Computed values

Crystal  Space group  Case  Method  Remark  Result
monoclinic gallium oxide  -  Al_Ga-Li_Ga, charge +1, spin 3/2, on the Ga site with 4 O at a mean 1.84 Å and the Ga site with 6 O at a mean 2.00 Å, about C1 symmetry, nucleus: O with 2 Ga at 1.89 to 2.01 Å and 1 Li at 1.93 Å, 3.05 Å from the atom with the most spin  PBEsol on HSE06 geometries  the ground state is unsure  isotropic ¹⁷O hyperfine coupling a -10.8 MHz; axial ¹⁷O hyperfine coupling b (A∥ = a + 2b) -32.0 MHz; quadrupole coupling eQVzz/h of ¹⁷O -7.92 MHz; net spin on the atom (in its Voronoi cell) 0.639 electrons
alpha-quartz silica  P3221  S_O-V_Si, charge -1, spin 1/2, about C1 symmetry, nucleus: O with 2 Si at 1.61 to 1.65 Å, 4.6 Å from the atom with the most spin  PBEsol on HSE06 geometries  this charge is never the stable one  isotropic ¹⁷O hyperfine coupling a -4.49 MHz; axial ¹⁷O hyperfine coupling b (A∥ = a + 2b) -2.45 MHz; quadrupole coupling eQVzz/h of ¹⁷O -5.07 MHz; net spin on the atom (in its Voronoi cell) 0.015 electrons
sapphire (alumina)  -  Pt_Al defect, charge -2, spin 1/2, about C1 symmetry, nucleus: O with 4 Al at 1.86 to 2.01 Å, 2.9 Å from the atom with the most spin  PBEsol on HSE06 geometries  this charge is never the stable one  isotropic ¹⁷O hyperfine coupling a -19.9 MHz; axial ¹⁷O hyperfine coupling b (A∥ = a + 2b) -3.58 MHz; quadrupole coupling eQVzz/h of ¹⁷O 2.21 MHz; net spin on the atom (in its Voronoi cell) 0.032 electrons
rock-salt magnesium oxide  -  Pd_Mg defect, charge -1, spin 1/2, about D4h symmetry, nucleus: O with 5 Mg at 1.99 to 2.12 Å and 1 Pd at 2.24 Å, 2.24 Å from the atom with the most spin, mean of 4 alike  r2SCAN on HSE06 geometries  in a test radical the isotropic part was over 25% off the all-electron value  isotropic ¹⁷O hyperfine coupling a -50.6 MHz; axial ¹⁷O hyperfine coupling b (A∥ = a + 2b) -11.3 MHz
cubic yttrium oxide  Ia-3  Al_Y-Si_Y, charge 0, spin 1/2, on the Y site with 6 O at a mean 2.28 Å and the Y site with 6 O at a mean 2.28 Å, about C1 symmetry, nucleus: O with 4 Y at 2.22 to 2.37 Å, 2.37 Å from the atom with the most spin  PBEsol on HSE06 geometries  this charge is never the stable one  isotropic ¹⁷O hyperfine coupling a -15.2 MHz; axial ¹⁷O hyperfine coupling b (A∥ = a + 2b) -2.38 MHz; quadrupole coupling eQVzz/h of ¹⁷O -0.89 MHz; net spin on the atom (in its Voronoi cell) 0.051 electrons
tetragonal strontium titanate  I4/mcm  Pt_Ti defect, charge +1, spin 1/2, about C1 symmetry, nucleus: O with 1 Pt at 1.93 Å, 1 Ti at 2.07 Å and 3 Sr at 2.64 to 2.78 Å, 1.93 Å from the atom with the most spin  r2SCAN on HSE06 geometries  some of the distortion may be the host's own; in a test radical the isotropic part was over 25% off the all-electron value  isotropic ¹⁷O hyperfine coupling a -15.1 MHz; axial ¹⁷O hyperfine coupling b (A∥ = a + 2b) -21.3 MHz
o-hafnium oxide  Pca21  Sc_Hf-Ti_Hf, charge 0, spin 1/2, about C1 symmetry, nucleus: O with 3 Hf at 2.02 to 2.20 Å, 2.59 Å from the atom with the most spin  PBEsol on HSE06 geometries  a lower, rearranged state exists; the electron may be partly the host's own  isotropic ¹⁷O hyperfine coupling a -8.40 MHz; axial ¹⁷O hyperfine coupling b (A∥ = a + 2b) -16.9 MHz; quadrupole coupling eQVzz/h of ¹⁷O 1.78 MHz; net spin on the atom (in its Voronoi cell) 0.107 electrons
monoclinic zirconia  P21/c  Ge_Zr-Hf_Zr, charge -1, spin 1/2, about C1 symmetry, nucleus: O with 3 Zr at 2.09 to 2.17 Å, 2.58 Å from the atom with the most spin  DD-PBE0 on HSE06 geometries  this charge is never the stable one  isotropic ¹⁷O hyperfine coupling a -55.0 MHz; axial ¹⁷O hyperfine coupling b (A∥ = a + 2b) -9.10 MHz; quadrupole coupling eQVzz/h of ¹⁷O 0.48 MHz; net spin on the atom (in its Voronoi cell) 0.070 electrons